Computed values

compound & symmetry & theory & shear modulus G [GPa] & Young's modulus of elasticity [GPa] \\
\hline
Ca4O5Sr & C2/m, #12 & r²SCAN & 75 & 184 \\
KLaNb2O7 & Amm2 & r²SCAN+rVV10 & 40 & 103 \\